Task: estimate the r2SCAN result for a tetragonal Zr<sub>5</sub>Te<sub>4</sub>(110) slab [I4/m, #87] (22.8 Å thick film).
Answer: vacuum work function 3.57 eV

Q: What does r2SCAN+rVV10 give for a sheet of 3R-NbS2 [R3m] (3 layers)?
A: The vacuum work function is 6.28 eV.

Task: estimate the WC result for a (0001)-oriented film of Zn (roughly 7 Å in thickness, outermost Zn sites occupied by Hg).
Answer: vacuum work function 3.87 eV

Task: estimate the PBEsol result for a (11-20)-oriented film of YB<sub>2</sub> (roughly 12 Å in thickness, outermost Y sites occupied by Lu).
Answer: vacuum work function 3.36 eV

Task: estimate the LDA result for a cubic LuIn<sub>3</sub>(111) slab [Pm-3m, #221] (7.7 Å thick film).
Answer: vacuum work function 4.24 eV

Q: What does RPBE give for a tetragonal RuAl<sub>2</sub>(100) slab [I4/mmm, #139] (6.2 Å thick film)?
A: The vacuum work function is 3.88 eV.

Task: estimate the vdW-DF-cx result for a (100) film of VO2 (about 11 Å thick, with S for the outermost O).
Answer: vacuum work function 5.86 eV

Q: What does PBE give for a Cu(110) slab (7.6 Å thick film)?
A: The vacuum work function is 4.45 eV.
Experiment gives it a work function of 4.5 eV (single crystal, (110) face, angle-resolved photoemission).

Task: estimate the PBE result for an orthorhombic VMo<sub>4</sub>(010) slab [Fmmm, #69] (6.7 Å thick film).
Answer: vacuum work function 4.70 eV

Task: estimate the r2SCAN result for a (10-10) film of TiCrSb2 (about 14 Å thick, with As for the outermost Sb) (remark: doubtful).
Answer: vacuum work function 4.77 eV

Task: estimate the PBEsol result for the (101) surface of Ni2TlSe2 [I4/mmm] (7.3 Å film).
Answer: vacuum work function 4.76 eV

Q: What does PBEsol give for a (001) film of Sn (about 9 Å thick, with As for the outermost Sn)?
A: The vacuum work function is 4.31 eV.

Task: estimate the r2SCAN result for an arsenic-on-sulfur substitution (next to 1 Pt and 2 Sn) in a sheet of SnPt<sub>2</sub>S<sub>6</sub> (sublattice concentration 1/18) (remark: doubtful).
Answer: vacuum work function 6.03 eV

Q: What does LDA give for a 2D sheet of W<sub>4</sub>TeSe<sub>7</sub> (remark: doubtful)?
A: The vacuum work function is 5.13 eV.

Q: What does PBEsol give for an orthorhombic ZrTi<sub>2</sub>N<sub>3</sub>(001) slab [Immm, #71] (18.4 Å thick film)?
A: The vacuum work function is 3.42 eV.

Q: What does LDA give for a L10 PdAu(110) slab (10.0 Å thick film)?
A: The vacuum work function is 5.72 eV.

Task: estimate the WC result for the (11-20) surface of TaVC [P3m1] (4.5 Å film).
Answer: vacuum work function 3.43 eV

Q: What does PBE give for a hexagonal HfNbC<sub>2</sub>(11-20) slab [P-6m2, #187] (4.8 Å thick film)?
A: The vacuum work function is 3.73 eV.

Task: estimate the PBE result for a monoclinic CaLa<sub>5</sub>(010) slab [C2/m, #12] (7.5 Å thick film).
Answer: vacuum work function 2.79 eV

Task: estimate the LDA result for a tetragonal LaPd<sub>2</sub>As<sub>2</sub>(100) slab [I4/mmm, #139] (10.6 Å thick film).
Answer: vacuum work function 4.15 eV

Task: estimate the PBEsol result for a (110)-oriented surface of tetra-auricupride (AuCu) (4.0 Å thick film).
Answer: vacuum work function 5.22 eV

Q: What does PBE give for a 2D sheet of WTaSe<sub>4</sub> (remark: doubtful)?
A: The vacuum work function is 5.35 eV.

Q: What does vdW-DF-cx give for the (110) surface of Fe2CuNi [P4/mmm] (7.1 Å film)?
A: The vacuum work function is 4.62 eV.

Q: What does PBE give for a rhombohedral HfZrC<sub>2</sub>(10-10) slab [R-3m, #166] (5.7 Å thick film)?
A: The vacuum work function is 3.95 eV.